Relaxed structures from a DFT study of interstitial H near the interface of orthorhombic HfO2(100) on amorphous SiO2

They can include metastable forms and reference structures, such as a clean host or a free molecule. Learned potentials proposed many of the starting structures, and made any amorphous part.

A periodic cell (HHf50O174Si37, charge -1), relaxed in r2SCAN:
262
Lattice="11.2608 0 0 0.0512 11.2991 0 0 0 25.829" pbc="T T T"
O 9.588 7.905 0.017
O 4.162 8.032 0.027
O 11.102 10.194 0.02
O 6.648 1.142 0.143
O 0.382 6.8 0.23
O 7.23 9.061 0.174
O 9.233 1.91 0.309
O 2.393 10.833 0.316
O 4.792 4.215 0.527
Hf 2.393 1.848 0.953
Hf 9.081 4.109 1.01
Hf 1.102 4.971 0.956
Hf 4.624 6.136 1.006
Hf 7.86 7.308 1.122
Hf 11.213 8.539 1.199
Hf 6.781 10.748 1.228
Hf 3.64 9.576 1.346
Hf 5.845 2.864 1.405
Hf 10.397 0.623 1.457
O 4.209 1.56 1.782
O 1.899 8.449 1.793
O 8.746 10.741 1.772
O 10.889 3.655 1.852
O 6.415 6.024 2.05
O 2.045 3.424 2.431
O 0.967 1.096 2.453
O 7.701 3.322 2.467
O 5.368 10.148 2.52
O 3.355 5.622 2.58
O 8.83 5.597 2.553
O 4.243 7.936 2.634
O 9.931 7.903 2.583
O 6.476 1.082 2.742
O 10.994 10.208 2.664
O 0.751 6.108 2.893
O 7.458 8.553 2.923
O 9.782 1.62 3.142
O 3.036 10.718 3.083
O 5.324 3.776 3.212
Hf 2.463 7.298 3.528
Hf 0.281 2.856 3.619
Hf 9.205 9.621 3.638
Hf 4.668 0.602 3.678
Hf 7.028 5.077 3.69
Hf 7.931 1.816 4.02
Hf 3.447 4.099 3.954
Hf 10.233 6.308 3.952
Hf 5.684 8.564 4.003
Hf 1.239 10.847 3.988
O 3.444 1.978 4.476
O 10.289 4.212 4.503
O 1.265 8.737 4.463
O 8.041 11.033 4.521
O 5.826 6.514 4.559
O 0.504 1.294 5.026
O 9.506 8.077 5.049
O 7.285 3.538 5.121
O 2.743 5.833 5.066
O 5.041 10.341 5.06
O 1.666 3.563 5.205
O 8.452 5.804 5.207
O 3.928 8.07 5.234
O 10.674 10.333 5.232
O 6.125 1.304 5.309
O 0.158 6.506 5.696
O 6.933 8.806 5.709
O 2.427 11.043 5.745
O 9.129 2.007 5.781
O 4.63 4.264 5.758
Hf 0.078 8.587 6.212
Hf 2.297 1.817 6.26
Hf 9.081 4.071 6.278
Hf 4.554 6.337 6.258
Hf 6.83 10.868 6.276
Hf 10.332 0.616 6.589
Hf 1.357 5.13 6.612
Hf 8.097 7.393 6.582
Hf 3.638 9.649 6.594
Hf 5.83 2.895 6.657
O 6.398 6.205 7.129
O 1.906 8.508 7.116
O 4.112 1.726 7.186
O 10.908 3.953 7.158
O 8.643 10.786 7.169
O 0.829 1.135 7.582
O 9.871 7.931 7.625
O 7.615 3.432 7.731
O 3.131 5.646 7.672
O 5.404 10.201 7.66
O 8.757 5.663 7.821
O 4.264 7.947 7.841
O 11.004 10.164 7.791
O 6.508 1.155 7.945
O 1.992 3.374 7.906
O 0.757 6.233 8.335
O 7.505 8.518 8.348
O 9.742 1.732 8.435
O 5.237 3.939 8.434
O 3.074 10.767 8.38
Hf 2.491 7.402 8.844
Hf 9.198 9.699 8.85
Hf 4.727 0.639 8.933
Hf 0.185 2.875 8.917
Hf 6.924 5.206 8.892
Hf 1.218 10.786 9.115
Hf 10.172 6.405 9.16
Hf 7.902 1.926 9.324
Hf 3.406 4.033 9.318
Hf 5.676 8.675 9.274
O 1.202 8.725 9.642
O 5.664 6.576 9.68
O 10.268 4.328 9.814
O 3.517 1.953 9.971
O 8.237 11.21 9.951
O 0.636 1.219 10.079
O 2.709 5.819 10.235
O 9.559 8.142 10.221
O 10.668 10.344 10.327
O 5.123 10.433 10.25
O 7.261 3.705 10.4
O 8.371 5.959 10.377
O 3.858 8.173 10.515
O 6.151 1.45 10.59
O 1.588 3.531 10.599
O 4.617 4.293 11.04
O 11.256 6.545 11.008
O 6.957 8.916 10.965
O 9.096 2.2 11.148
O 2.245 10.808 11.099
Hf 4.436 6.386 11.414
Hf 0.13 8.642 11.414
Hf 2.165 1.547 11.476
Hf 9.001 4.264 11.468
Hf 9.933 0.405 11.64
Hf 6.707 10.927 11.64
Hf 1.222 5.252 11.823
Hf 8.204 7.538 11.821
Hf 5.881 3.041 12.066
O 6.355 6.335 12.139
O 1.817 8.218 12.289
Hf 3.345 9.482 12.269
O 10.802 3.979 12.493
O 0.28 1.468 12.569
O 8.436 11.03 12.574
O 2.999 5.786 12.805
O 3.463 0.989 12.927
O 9.867 8.16 12.866
O 10.967 10.294 12.905
O 8.752 5.784 12.965
O 6.08 1.262 13.095
O 4.597 7.719 13.144
O 5.175 10.346 13.064
O 1.877 3.266 13.237
O 7.439 3.78 13.197
Si 0.265 2.851 13.376
O 7.276 8.233 13.544
O 4.523 3.405 13.557
Si 6.077 7.2 13.551
Si 4.784 0.507 13.748
O 0.787 5.839 13.752
Si 10.315 9.265 13.99
Si 7.781 5.127 14.112
O 2.725 9.853 14.156
Si 3.146 3.496 14.349
Si 2.269 6.106 14.29
O 6.445 5.974 14.596
O 10.944 2.626 14.82
O 0.32 8.704 14.81
Si 1.897 8.905 15.147
O 9.189 9.619 15.102
O 2.871 4.867 15.151
O 2.551 7.418 15.163
O 4.758 0.684 15.378
O 2.829 2.331 15.437
O 8.66 4.951 15.453
O 0.347 0.244 15.963
Si 10.983 1.711 16.149
Si 4.083 1.841 16.326
O 9.454 7.341 16.368
O 5.018 3.183 16.471
O 9.436 1.525 16.581
Si 9.174 8.93 16.584
Si 9.373 5.759 16.671
O 1.822 9.492 16.68
O 10.775 5 16.976
Si 0.573 10.41 17.137
O 0.531 2.582 17.241
O 7.456 3.12 17.242
O 7.752 9.156 17.384
O 10.427 9.607 17.385
Si 6 3.645 17.67
O 3.664 1.434 17.843
Si 8.627 2.19 17.81
Si 11.05 3.785 18.027
O 6.075 5.226 18.045
O 8.622 5.593 18.079
O 0.907 11.205 18.51
O 9.691 3.105 18.634
O 7.941 1.018 18.669
Si 7.014 8.93 18.843
Si 7.307 5.839 18.948
O 5.518 2.856 18.993
O 5.39 9.043 19.089
O 0.737 4.28 19.205
Si 4.237 1.924 19.3
O 7.286 7.406 19.266
O 1.235 6.878 19.6
Si 8.351 0.128 19.95
O 7.686 9.986 19.869
Si 0.267 10.896 19.965
O 9.981 11.257 19.962
O 4.736 0.629 20.094
O 0.434 9.319 20.185
O 3.268 2.716 20.345
O 7.411 5.06 20.349
Si 1.098 5.404 20.271
O 2.995 8.737 20.347
Si 4.611 8.795 20.521
Si 1.487 8.173 20.554
O 2.517 5.096 20.957
O 0.899 0.466 21.125
O 5.011 4.469 21.186
O 7.95 0.942 21.263
O 5.097 7.449 21.271
Si 3.524 3.939 21.421
O 11.243 5.461 21.453
O 5.01 9.947 21.581
Si 4.656 0.213 21.662
Si 6.53 4.699 21.656
O 1.076 7.741 22.067
O 7.124 3.319 22.233
O 3.209 0.445 22.284
Si 7.18 1.725 22.419
Si 1.643 0.666 22.531
O 5.702 1.08 22.535
O 6.523 5.903 22.743
Si 0.357 6.413 22.718
Si 5.393 7.08 22.836
O 3.387 3.608 23.005
O 1.356 2.137 23.14
O 4.046 6.477 23.513
O 1.523 5.752 23.62
O 10.328 6.663 23.642
O 1.2 10.873 23.64
O 5.817 8.41 23.661
O 8.042 1.501 23.772
Si 2.499 2.818 24.119
Si 2.672 6.659 24.368
H 2.19 8.041 24.37
O 3.288 1.685 24.936
Si 1.068 11.06 25.23
Si 7.856 1.977 25.282
Si 10.147 6.398 25.256
Si 5.71 8.57 25.292
O 1.871 3.521 25.497
O 10.681 4.77 25.555
O 7.379 3.469 25.677
O 6.23 6.988 25.719
O 0.553 1.225 25.767
O 8.622 5.783 25.759
O 2.773 5.929 25.823
O 5.17 10.142 25.786

A periodic cell (HHf50O174Si37, charge -1), relaxed in r2SCAN:
262
Lattice="11.2608 0 0 0.0512 11.2991 0 0 0 25.829" pbc="T T T"
O 11.166 10.257 0.033
O 6.692 1.115 0.156
O 2.873 6.055 0.16
O 4.927 7.685 0.204
O 9.249 1.921 0.269
O 0.315 6.774 0.338
O 7.224 8.878 0.27
O 2.448 10.958 0.42
O 4.836 4.165 0.461
Hf 2.414 1.875 0.934
Hf 9.066 4.134 0.937
Hf 1.081 4.958 0.903
Hf 3.54 9.331 1.099
Hf 11.256 8.602 1.171
Hf 4.614 5.922 1.272
Hf 6.803 10.727 1.255
Hf 10.423 0.644 1.416
Hf 5.879 2.813 1.365
Hf 8.195 7.41 1.393
O 8.757 10.721 1.746
O 4.225 1.609 1.801
O 10.864 3.699 1.827
O 6.553 6.204 1.873
O 1.844 8.443 1.911
O 7.684 3.342 2.426
O 2.023 3.431 2.428
O 5.337 10.078 2.422
O 0.947 1.116 2.454
O 9.9 7.924 2.542
O 8.864 5.611 2.57
O 4.157 7.91 2.647
O 6.474 1.04 2.733
O 3.26 5.594 2.682
O 11.001 10.215 2.668
O 0.738 6.12 2.963
O 7.491 8.63 3.009
O 3.027 10.684 3.039
O 9.768 1.637 3.114
O 5.313 3.973 3.078
Hf 4.604 0.533 3.607
Hf 0.274 2.861 3.597
Hf 7.039 5.113 3.639
Hf 2.419 7.313 3.61
Hf 9.247 9.679 3.701
Hf 7.928 1.832 4.015
Hf 3.431 4.075 4.016
Hf 10.277 6.295 4.003
Hf 5.64 8.576 3.964
Hf 1.262 10.859 3.972
O 3.478 1.973 4.465
O 10.298 4.231 4.513
O 5.804 6.509 4.484
O 1.251 8.763 4.51
O 8.068 11.068 4.527
O 0.509 1.307 5.018
O 9.537 8.093 5.043
O 5.049 10.333 5.028
O 7.278 3.577 5.063
O 2.74 5.822 5.125
O 1.673 3.554 5.217
O 8.438 5.824 5.202
O 3.93 8.067 5.249
O 10.676 10.357 5.25
O 6.153 1.312 5.312
O 4.65 4.258 5.741
O 0.167 6.516 5.737
O 6.921 8.802 5.696
O 2.45 11.055 5.729
O 9.125 2.032 5.767
Hf 2.299 1.81 6.268
Hf 9.076 4.09 6.28
Hf 4.558 6.338 6.271
Hf 0.079 8.613 6.253
Hf 6.829 10.869 6.271
Hf 10.328 0.643 6.599
Hf 8.093 7.41 6.583
Hf 3.642 9.655 6.606
Hf 5.842 2.884 6.657
Hf 1.365 5.126 6.654
O 6.403 6.209 7.112
O 1.917 8.524 7.136
O 4.117 1.737 7.185
O 10.903 3.957 7.164
O 8.644 10.791 7.164
O 0.836 1.141 7.583
O 9.87 7.939 7.631
O 5.402 10.212 7.647
O 7.619 3.435 7.712
O 3.155 5.648 7.693
O 8.757 5.672 7.822
O 4.272 7.952 7.848
O 11.004 10.18 7.804
O 1.995 3.383 7.922
O 6.511 1.161 7.951
O 7.505 8.528 8.342
O 9.747 1.736 8.433
O 5.246 3.938 8.435
O 0.773 6.239 8.355
O 3.077 10.78 8.38
Hf 4.735 0.649 8.942
Hf 0.193 2.878 8.934
Hf 6.929 5.206 8.899
Hf 2.509 7.408 8.871
Hf 9.197 9.709 8.862
Hf 1.227 10.786 9.135
Hf 10.176 6.408 9.172
Hf 7.907 1.926 9.337
Hf 3.421 4.031 9.347
Hf 5.685 8.676 9.286
O 5.675 6.575 9.684
O 1.208 8.729 9.65
O 10.277 4.331 9.815
O 8.233 11.213 9.946
O 3.524 1.952 9.982
O 0.65 1.224 10.087
O 9.567 8.146 10.222
O 5.143 10.44 10.239
O 2.724 5.822 10.252
O 10.671 10.349 10.34
O 7.279 3.708 10.398
O 8.382 5.958 10.38
O 3.875 8.177 10.53
O 6.16 1.459 10.602
O 1.604 3.535 10.616
O 11.261 6.542 11.017
O 6.967 8.914 10.964
O 4.635 4.29 11.057
O 2.246 10.802 11.115
O 9.111 2.197 11.15
Hf 4.446 6.388 11.439
Hf 0.135 8.642 11.429
Hf 2.179 1.544 11.501
Hf 9.016 4.263 11.478
Hf 6.71 10.927 11.648
Hf 9.95 0.404 11.666
Hf 1.236 5.259 11.846
Hf 8.212 7.534 11.832
Hf 5.899 3.044 12.105
O 6.366 6.323 12.151
O 1.825 8.201 12.287
Hf 3.34 9.481 12.315
O 10.828 3.973 12.489
O 0.294 1.465 12.582
O 8.442 11.027 12.572
O 3.016 5.783 12.829
O 3.473 0.954 12.941
O 9.876 8.153 12.867
O 10.972 10.282 12.922
O 8.775 5.779 12.966
O 6.09 1.252 13.102
O 5.191 10.334 13.069
O 7.473 3.776 13.217
O 4.615 7.706 13.169
O 1.907 3.239 13.262
Si 0.288 2.853 13.39
O 7.288 8.226 13.543
O 4.534 3.377 13.581
Si 6.098 7.183 13.571
Si 4.8 0.492 13.77
O 0.806 5.816 13.775
Si 10.321 9.247 14.011
Si 7.835 5.121 14.143
O 2.723 9.823 14.188
Si 2.287 6.083 14.324
Si 3.165 3.452 14.403
O 6.491 5.964 14.613
O 10.967 2.65 14.83
O 0.327 8.672 14.814
O 9.184 9.59 15.104
O 2.888 4.839 15.175
O 2.552 7.399 15.197
Si 1.891 8.886 15.195
O 4.781 0.655 15.392
O 2.851 2.282 15.485
O 8.741 4.961 15.465
O 0.374 0.252 15.943
Si 10.997 1.715 16.151
Si 4.107 1.784 16.39
O 9.465 7.346 16.432
O 9.444 1.503 16.529
O 5.001 3.152 16.508
Si 9.157 8.94 16.611
Si 9.412 5.757 16.729
O 1.795 9.495 16.712
O 10.805 5.002 17.096
O 7.445 3.032 17.197
Si 0.555 10.444 17.153
O 0.521 2.584 17.256
O 7.735 9.202 17.383
O 10.408 9.644 17.38
Si 6.017 3.587 17.693
Si 8.618 2.111 17.778
O 3.777 1.323 17.905
Si 11.018 3.731 18.106
O 6.074 5.171 18.051
O 8.601 5.551 18.088
O 0.828 11.295 18.502
O 8.043 0.891 18.638
O 9.636 3.045 18.623
Si 6.974 8.959 18.843
Si 7.282 5.847 18.936
O 5.611 2.786 19.023
O 5.355 9.069 19.047
O 7.248 7.418 19.178
Si 4.39 1.781 19.388
O 0.606 4.058 19.411
O 0.875 6.646 19.612
O 2.975 8.074 19.905
O 7.683 9.955 19.907
Si 8.382 0.087 20.002
O 0.569 9.264 19.962
Si 0.317 10.85 19.982
O 10.014 11.145 20.142
O 4.963 0.53 20.166
O 3.368 2.616 20.359
Si 1.064 5.233 20.386
O 7.418 5.162 20.373
Si 1.431 7.981 20.357
Si 4.399 8.721 20.359
O 2.601 5.034 20.813
O 1.055 0.327 21.14
O 7.94 0.997 21.234
O 5.078 4.42 21.212
O 5.187 7.604 21.273
O 4.007 9.934 21.287
Si 3.585 3.881 21.379
Si 6.581 4.725 21.679
Si 4.777 0.082 21.786
O 0.199 5.301 21.764
O 1.071 7.774 21.941
O 7.371 3.455 22.26
O 5.606 1.545 22.374
Si 7.158 1.848 22.354
H 5.886 10.569 22.438
Si 1.792 0.635 22.538
O 3.37 0.639 22.457
O 6.461 5.916 22.781
Si 0.453 6.532 22.793
Si 5.416 7.159 22.802
O 3.314 3.726 22.983
O 1.373 2.098 23.147
O 4.043 6.806 23.586
O 10.354 6.766 23.643
O 7.997 1.475 23.727
O 6.124 8.334 23.701
O 1.318 10.859 23.666
O 1.592 6.235 23.884
Si 2.506 2.846 24.071
Si 2.808 7.006 24.637
O 3.334 1.796 24.973
Si 7.871 1.958 25.223
Si 10.133 6.453 25.232
O 2.61 8.519 25.186
Si 5.849 8.737 25.216
Si 1.166 11.088 25.232
O 1.855 3.598 25.443
O 10.619 4.795 25.482
O 7.391 3.456 25.633
O 5.178 10.15 25.648
O 0.593 1.257 25.755
O 8.59 5.913 25.797
O 9.638 8.006 25.819

A periodic cell (HHf50O174Si37, charge +1), relaxed in r2SCAN:
262
Lattice="11.2608 0 0 0.0512 11.2991 0 0 0 25.829" pbc="T T T"
O 8.588 5.764 0.044
O 6.706 1.089 0.111
O 2.741 6.052 0.064
O 4.611 7.852 0.191
O 9.267 1.903 0.267
O 7.104 8.787 0.278
O 2.424 10.772 0.304
O 4.837 4.239 0.424
O 11.263 6.257 0.384
Hf 0.216 8.332 0.761
Hf 2.396 1.803 0.949
Hf 9.059 4.025 1.004
Hf 4.575 6.029 1.174
Hf 6.824 10.726 1.233
Hf 5.849 2.837 1.303
Hf 1.408 4.992 1.259
Hf 10.445 0.548 1.392
Hf 8.242 7.391 1.389
Hf 3.624 9.498 1.385
O 10.937 3.787 1.691
O 8.756 10.69 1.695
O 4.234 1.587 1.781
O 6.494 6.249 1.826
O 1.924 8.387 1.861
O 0.961 1.088 2.423
O 7.678 3.345 2.365
O 10.021 7.885 2.424
O 2.042 3.343 2.502
O 3.16 5.537 2.507
O 5.387 10.069 2.467
O 8.818 5.61 2.589
O 6.496 1.047 2.693
O 4.201 7.865 2.714
O 11.024 10.231 2.655
O 9.778 1.687 3.026
O 5.31 3.958 3.043
O 0.794 6.107 3.007
O 7.553 8.578 3.002
O 3.062 10.701 3.016
Hf 0.246 2.843 3.589
Hf 7.021 5.116 3.625
Hf 9.32 9.631 3.634
Hf 4.691 0.573 3.66
Hf 2.44 7.333 3.67
Hf 7.961 1.803 4.001
Hf 3.472 4.053 4.021
Hf 10.265 6.324 3.966
Hf 5.714 8.546 4.006
Hf 1.24 10.861 3.972
O 3.532 1.989 4.47
O 10.31 4.229 4.46
O 5.827 6.496 4.49
O 1.302 8.779 4.489
O 8.121 11.046 4.482
O 0.51 1.31 4.985
O 7.299 3.563 5.01
O 9.571 8.081 5.002
O 5.072 10.324 5.019
O 2.805 5.799 5.056
O 1.691 3.545 5.205
O 8.463 5.818 5.195
O 10.724 10.342 5.239
O 6.172 1.293 5.271
O 3.958 8.059 5.265
O 9.149 2.02 5.728
O 4.684 4.25 5.72
O 0.213 6.524 5.688
O 6.954 8.792 5.695
O 2.48 11.066 5.698
Hf 2.314 1.808 6.273
Hf 9.085 4.085 6.263
Hf 4.58 6.333 6.294
Hf 0.099 8.604 6.259
Hf 6.863 10.856 6.266
Hf 10.337 0.629 6.603
Hf 1.365 5.117 6.633
Hf 8.122 7.392 6.592
Hf 3.656 9.662 6.61
Hf 5.86 2.874 6.655
O 10.913 3.959 7.135
O 6.429 6.207 7.101
O 1.932 8.53 7.12
O 8.669 10.777 7.145
O 4.138 1.734 7.17
O 0.85 1.13 7.563
O 9.894 7.926 7.611
O 5.429 10.206 7.633
O 7.635 3.43 7.68
O 3.153 5.645 7.653
O 8.775 5.663 7.817
O 4.285 7.946 7.842
O 11.015 10.173 7.804
O 6.533 1.155 7.92
O 2.003 3.374 7.902
O 0.779 6.231 8.329
O 7.527 8.517 8.329
O 9.758 1.735 8.402
O 5.26 3.937 8.405
O 3.091 10.779 8.363
Hf 4.759 0.641 8.94
Hf 0.205 2.874 8.926
Hf 6.95 5.196 8.9
Hf 2.517 7.402 8.866
Hf 9.21 9.698 8.871
Hf 1.242 10.776 9.139
Hf 10.194 6.394 9.178
Hf 7.927 1.913 9.331
Hf 3.432 4.015 9.335
Hf 5.703 8.667 9.281
O 1.216 8.72 9.642
O 5.693 6.566 9.663
O 10.293 4.321 9.813
O 8.241 11.205 9.92
O 3.534 1.946 9.96
O 0.645 1.219 10.078
O 2.733 5.808 10.224
O 9.581 8.135 10.214
O 5.148 10.428 10.231
O 10.683 10.341 10.347
O 7.294 3.695 10.379
O 8.398 5.946 10.384
O 3.881 8.165 10.501
O 6.169 1.445 10.575
O 1.61 3.523 10.591
O 6.986 8.909 10.95
O 4.648 4.285 11.027
O 11.276 6.534 11.011
O 9.124 2.186 11.137
O 2.26 10.806 11.098
Hf 4.456 6.383 11.414
Hf 0.145 8.633 11.434
Hf 2.187 1.544 11.488
Hf 9.025 4.253 11.489
Hf 6.723 10.918 11.643
Hf 9.978 0.401 11.675
Hf 1.245 5.242 11.838
Hf 8.225 7.529 11.837
Hf 5.905 3.036 12.081
O 6.371 6.339 12.131
O 1.84 8.206 12.28
Hf 3.36 9.477 12.301
O 10.826 3.959 12.515
O 0.313 1.465 12.595
O 8.456 11.02 12.556
O 3.028 5.783 12.799
O 3.494 0.98 12.919
O 9.889 8.151 12.875
O 10.983 10.281 12.935
O 8.769 5.777 12.981
O 6.108 1.254 13.085
O 4.613 7.727 13.129
O 5.2 10.343 13.063
O 1.925 3.267 13.216
O 7.466 3.779 13.193
Si 0.316 2.851 13.41
Si 6.09 7.202 13.549
O 7.289 8.235 13.535
O 4.559 3.399 13.557
Si 4.812 0.505 13.755
O 0.821 5.829 13.753
Si 10.337 9.241 14.023
Si 7.794 5.124 14.134
O 2.733 9.848 14.165
Si 2.304 6.101 14.295
Si 3.181 3.49 14.354
O 6.448 5.973 14.587
O 0.351 8.674 14.821
O 11.1 2.644 14.888
O 2.91 4.863 15.147
O 9.216 9.576 15.143
O 2.593 7.414 15.159
Si 1.922 8.893 15.171
O 4.785 0.69 15.378
O 2.852 2.323 15.431
O 8.639 4.947 15.492
O 0.41 0.258 16.077
Si 11.064 1.738 16.227
Si 4.097 1.834 16.339
O 9.464 7.305 16.432
O 5.015 3.181 16.514
O 9.486 1.586 16.553
Si 9.21 8.899 16.636
Si 9.352 5.725 16.736
O 1.855 9.467 16.701
O 10.744 4.948 17.021
Si 0.62 10.38 17.206
O 7.454 3.095 17.266
O 0.561 2.591 17.374
O 7.798 9.134 17.448
O 10.473 9.571 17.422
Si 6.004 3.615 17.723
O 3.657 1.402 17.844
Si 8.638 2.161 17.799
Si 11.017 3.782 18.128
O 6.079 5.183 18.153
O 8.611 5.552 18.156
O 7.983 0.92 18.583
O 0.969 11.089 18.619
O 9.663 3.056 18.694
Si 7.048 8.903 18.896
O 5.527 2.784 19.025
Si 7.309 5.813 19.049
O 5.42 8.999 19.1
Si 4.223 1.877 19.308
O 0.609 4.373 19.329
O 7.315 7.386 19.346
Si 8.36 0.114 19.925
O 7.664 9.985 19.934
O 2.986 8.525 20.032
O 9.984 11.198 19.985
O 4.71 0.571 20.099
Si 0.281 10.908 20.069
O 0.871 6.861 20.223
O 3.24 2.672 20.348
Si 4.544 8.704 20.45
O 7.38 5.09 20.495
O 0.504 9.391 20.536
Si 0.905 5.292 20.596
Si 1.569 8.215 20.766
O 0.85 0.637 21.146
O 4.922 4.485 21.084
O 2.396 5.015 21.108
O 7.954 1.043 21.165
O 5.012 7.4 21.304
Si 3.481 3.892 21.426
O 4.762 9.845 21.587
Si 4.604 0.141 21.654
Si 6.392 4.66 21.702
O 11.096 4.901 21.767
O 3.2 0.544 22.297
O 6.92 3.257 22.293
Si 7.144 1.668 22.381
O 1.836 8.143 22.371
Si 1.635 0.769 22.531
O 5.752 0.86 22.536
O 6.225 5.779 22.884
Si 5.195 7.047 22.875
H 1.318 8.743 22.923
O 3.475 3.595 23.04
O 1.376 2.216 23.22
Si 11.135 5.4 23.292
O 3.79 6.778 23.635
O 10.317 6.805 23.554
O 1.215 10.903 23.591
O 8.066 1.45 23.708
O 1.426 5.664 23.697
O 5.916 8.253 23.736
Si 2.56 2.866 24.173
Si 2.361 6.776 24.438
O 10.333 4.653 24.524
O 3.329 1.702 24.974
O 1.564 8.104 24.982
Si 9.942 6.351 25.097
Si 7.899 1.935 25.21
Si 5.711 8.759 25.238
Si 1.113 11.012 25.186
O 7.386 3.42 25.602
O 1.924 3.554 25.585
O 0.601 1.18 25.742
O 9.596 7.911 25.706
O 5.15 10.217 25.697
O 11.113 10.185 25.81
